DFT results

(010) CoNiSi2 surface [Pmc2_1], 11.6 Å slab by DFT (PBE) => electronic DOS in a window of about ±0.2 eV centered on the Fermi energy 0.505 states/eV per atom
Al4As4InSb [Imm2], substitutional Si impurity at the Al site (site 2 of 4), 1 of 12 replaced by DFT (PBE) (remark: doubtful: it includes the strain energy of another functional's geometry) => substitutional energy 1.62 eV
GaAl5N6 [P3m1], neutral Al vacancy (site 4 of 5), 48-atom cell by DFT (PBEsol) => average outward displacement of the defect's nearest neighbors 0.209 Å, largest host-atom relaxation distance 0.242 Å
AlInSb2 [P-4m2] by DFT (PBE) => volume per atom 33.1 Å^3/atom
Se2SnTaTe2, freestanding sheet by DFT (PBEsol) (remark: doubtful) => electronic DOS in a window of about ±0.4 eV centered on the Fermi energy 0.454 states/eV per atom
Fe5Ni3Pt2 [P4/mmm], substitutional Ru impurity at the Fe site (next to 4 Fe and 8 Pt), Ru doping level: 10% by DFT (PBEsol) => electronic DOS in a window of about ±0.4 eV centered on the Fermi energy 0.887 states/eV per atom, spin polarisation of the electronic states near the Fermi level -36.80 %, net spin magnetic moment per cell 29.55 Bohr magnetons, maximum atom-resolved spin moment 2.792 Bohr magnetons
AgInMgSr [I4/mmm] by AM05 (remark: doubtful: it includes the strain energy of another functional's geometry) => formation energy from the elements -0.18 eV/atom
stannite copper cadmium germanium selenide [I-42m], neutral antisite Ge on the Cd sublattice, 32-atom cell, chemical potentials of the pure elements by DFT (PBE) => E_form 1.39 eV
PbS2Zn [R3m] by r²SCAN+rVV10 => lattice constant a 3.871 Å, lattice parameter c 21.92 Å
AuCoGeSi [Pmn2_1] by DFT (PBE) (remark: doubtful: it includes the strain energy of another functional's geometry) => formation energy from the elements -0.04 eV/atom
CdI4Pb [P3m1], substitutional Au impurity at the Cd site, 1 of 4 replaced by PBE+D3(BJ) => lattice constant a 4.359 Å, lattice parameter c 13.90 Å, avg. dopant–NN distance (6 neighbors) 3.017 Å, relative change in mean atomic volume -0.147 %
Na3Cl2Br [C2/m] by HSE06@PBE => computed E_gap 5.72 eV